Computed values

Within PBEsol on rescaled r²SCAN geometries, H migration by the interstitial mechanism in TaSi2 (space group P6222) (remark: not checked against measurements) is found to have a migration barrier for diffusion in three dimensions (without zero-point energy) of 0.50 eV and a migration barrier for diffusion in three dimensions (with zero-point energy from r2SCAN) of 0.47 eV.